DFT results

a 5-layer stack of MoS2 in AbA BcB AbA BaB AcA stacking (sites lettered from the bottom, anions in capitals) was studied in r2SCAN+rVV10 (remark: not checked against measurements), where its conduction band minimum relative to the vacuum above (at 0.53 of the way from Γ to K) equals -4.445 eV, its share of the conduction band minimum on layer 1 from the bottom equals 6 %, its share of the conduction band minimum on layer 2 from the bottom equals 15 %, its share of the conduction band minimum on layer 3 from the bottom equals 38 %, its share of the conduction band minimum on layer 4 from the bottom equals 33 % and its share of the conduction band minimum on layer 5 from the bottom equals 8 %.
Within LC-ωPBE-D3(BJ)/SMD//B3LYP-D4, the HF-induced splitting of the Si–N bond in a water-solvated silicon nitride cluster (Si(NH$_2$)$_2$F-NHSiH$_3$) (no further explicit waters, etchant at 1 mol/L, associative path) (remark: this method missed its lab check) is found to have a Gibbs energy of the reactant complex relative to the separated reactants (25 °C) of -11.4 kJ/mol, a Gibbs energy of the first transition state relative to the separated reactants (Si-F forms and H transfer, 25 °C) of 46.2 kJ/mol, a Gibbs energy of the intermediate relative to the separated reactants (adduct, 25 °C) of -40.9 kJ/mol, a Gibbs energy of the second transition state relative to the separated reactants (Si-N breaks, 25 °C) of -35.4 kJ/mol and a Gibbs energy of the product complex relative to the separated reactants (25 °C) of -45.4 kJ/mol.
A Zn atom (bonded to 4 O at 1.92 to 2.10 Å) in amorphous InGaZnO_x (In/Ga/Zn molar ratio 1/1/2) (defect-free, quenched sample 5) was studied in r2SCAN meta-GGA (remark: such values missed their lab check; a learned potential made the glass), where its quadrupole coupling C_Q of ⁶⁷Zn equals 23.6 MHz and its field-gradient asymmetry η equals 0.37.
Within transition-state theory on r2SCAN+rVV10, the reaction O-H* + HfCp(NMe2)3 → O-Hf(C5H5)(NMe2)2* + HNMe2 (HfCp(NMe2)3 = (cyclopentadienyl)tris(dimethylamido)hafnium) at a full inhibitor layer of aniline (bound by aniline + OH* → C6H6N* + H2O; 4.2 per nm²) on amorphous HfO$_2$ with 6.7 OH/nm² (1.19 nm² cell, gas at 10 Pa) (remark: not checked against measurements; a surface atom is drawn up, over an unknown barrier; an unconfirmed saddle; one patch of a glass that a learned potential made; with estimated vibrations) is found to have a Arrhenius activation energy of the reaction from the adsorbed state (250 °C) of 2.33 eV, a log10 of the prefactor of the reaction from the adsorbed state in s⁻¹ (250 °C) of 8.1, a log10 of the rate constant of the reaction from the adsorbed state in s⁻¹ (250 °C) of -14.4 and a log10 of the reaction probability per collision (250 °C) of -27.6.
Within B3LYP-D4/C-PCM, the Si-Si oxidation step for Si in HCl/H$_2$O$_2$/H2O solution (cluster model: SiH$_2$(SiH$_3$)-SiH$_3$) (3 further explicit waters, etchant at 1 mol/L, its parts already together, one-step oxidation) (remark: this method missed its lab check) is found to have a Gibbs energy rise at 25 °C (between the two points that set ωB97M-V's barrier) of 123.8 kJ/mol.
Within binary-encounter-Bethe (BEB) theory on Hartree-Fock orbitals with an ωB97M-V threshold, gaseous AuMe(PH3) (name: methyl(phosphine)gold) (remark: not checked against measurements; Hartree-Fock's electronic state may differ from DFT's) is found to have a total electron-impact ionization cross section at 70 eV of 13.7 Å², a total electron-impact ionization cross section at 100 eV of 13.2 Å², a total electron-impact ionization cross section at 200 eV of 10.5 Å², a total electron-impact ionization cross section at 500 eV of 6.19 Å² and a total electron-impact ionization cross section at 1000 eV of 3.76 Å².
Within HSE06 hybrid DFT, interstitial H in amorphous In-Ga-Zn-O with an In:Ga:Zn atomic ratio of 3:2:1 (mean over 4 sites with 2 In + 1 Zn around the hydroxyl's O, Fermi level at the conduction band minimum, against ½H2) (remark: a learned potential made the glass; not checked against measurements) is found to have a formation energy (charge +1) of -0.77 eV.
Within r2SCAN + spin-orbit coupling, YRh$_5$ [P6/mmm] (r2SCAN structure) is found to have a ballistic conductance per area (across the (0001) plane) of 1.03 ×10¹⁵ S/m², a ballistic conductance per area (across the (10-10) plane) of 0.799 ×10¹⁵ S/m², a ballistic conductance per area (across the (11-20) plane) of 0.830 ×10¹⁵ S/m² and a ballistic conductance per area (across the (10-11) plane) of 1.02 ×10¹⁵ S/m².
low-density amorphous InGaZnO$_4$ (5.53 g/cm³) with one O atom replaced by N (Fermi level at the conduction band minimum, against ½N2 and ½O2) was studied in r2SCAN meta-GGA (remark: a learned potential made the glass; not checked against measurements, and a related check on crystals missed), where its standard deviation over sites of the formation energy (charge +1) equals 0.44 eV and its standard deviation over sites of the formation energy (charge -1) equals 0.19 eV.
Within transition-state theory on optB88-vdW//r2SCAN+rVV10, the reaction MoOF4 → MoOF3* + F* at a full inhibitor layer of acetic acid (bound by AcOH → C2H3O2* + ½ H2; 5.6 per nm²), less one molecule per cell, on clean (100) surface of TiN (1.78 nm² cell, gas at 10 Pa) (remark: not checked against measurements; the product can fall back, so it assumes a further step that takes 1 s; with estimated vibrations) is found to have a log10 of the net rate per site in s⁻¹, ignoring competing reactions (250 °C) of -5.7, a log10 of the net rate per site in s⁻¹, ignoring competing reactions (400 °C) of -4.3 and a log10 of the net rate per site in s⁻¹, ignoring competing reactions (550 °C) of -3.5.
the decomposition CHC* → C2* + H* over Al-terminated γ-TiAl(110) was studied in harmonic transition-state theory on r2SCAN+rVV10//rev-vdW-DF2 (remark: the same calculation in rev-vdW-DF2 missed its lab check on barriers; the slab's lower magnetic state isn't used), where its log10 of the forward rate constant in s⁻¹ (200 °C) equals -0.4, its log10 of the forward rate constant in s⁻¹ (300 °C) equals 2.0, its log10 of the forward rate constant in s⁻¹ (400 °C) equals 3.7 and its log10 of the backward rate constant in s⁻¹ (300 °C, per site at unit coverages) equals 3.3.
Within rev-vdW-DF2, substitutional Ti at a lattice site 2.3 Å below the stepped Mo(321) surface (remark: this method missed its lab check on pure metals) is found to have a substitution energy (Ti taken from solid Ti, Mo returned to solid Mo) of -0.95 eV and a segregation energy (from the like site 4.0 Å deep, negative if this site is favored) of -0.10 eV.
Within TASK, Si dangling bond back-bonded to two N and one O near the Si$_2$N$_2$O/Si(001) interface (3.4 Å into the amorphous Si2N2O from interface 2) (remark: one site in one model; one charge is only metastable; the same calculation in HSE06 missed its lab check) is found to have a transition level above valence band of Si (+1/0) of 1.58 eV, a transition level above valence band of Si (+1/-1) of 1.48 eV and a transition level above valence band of Si (0/-1) of 1.39 eV.
Within optB88-vdW//rev-vdW-DF2, H$_2$(ads) → 2 H(ads) on Ir(111) with 23.3 preadsorbed B atoms per nm² (1.03 nm² cell) (remark: the same calculation in rev-vdW-DF2 missed its lab check on clean surfaces' barriers; the search may have missed a lower arrangement of the layer; the clean surface's value is doubtful) is found to have an energy of the transition state less that on the clean surface, both relative to the gas of 0.23 eV.
Within LAK on r2SCAN geometries, an O atom (bonded to 1 In and 3 Zn; 3.16 Å from the defect) at interstitial H (charge -1; as a hydroxyl; nearest metals In at 2.5 Å, Zn at 2.7 Å, In at 2.7 Å, In at 2.8 Å and In at 3.1 Å) in amorphous InGaZnO_x (In/Ga/Zn molar ratio 3/1/1) (remark: such values missed their lab check; a learned potential made the glass; it may ionize in a larger cell; metals trap two of the electrons, and in HSE06 such forms are almost never as stable as charge +1; includes a lasting rearrangement of the glass) is found to have a quadrupole coupling C_Q of ¹⁷O of -3.22 MHz.
Within PBEsol on r2SCAN geometries, La on Al's site at the top of the slip by 1/6[11-2] on (111) in aluminium [Fm$\bar{3}$m] (remark: not checked against measurements) is found to have a segregation energy (on the site nearest the fault plane, negative if bound) of -0.480 eV.